DFT results

Calculations on defect chalcopyrite Ga2ZnS4 (I-4, #82) with DD-RSH-CAM with spin-orbit coupling yield a calculated band gap Eg of 4.1 eV.
With r2SCAN, we obtain for Co4La4O11 (Pm, #6) a calculated band gap Eg of 0.6 eV.
With DD-r2SCANH, we obtain for LiOH (Ama2, #40) a calculated band gap Eg of 9.4 eV.
Calculations on Sr2HfReO6 (P21/c) with r2SCAN yield a calculated band gap Eg of 0.8 eV.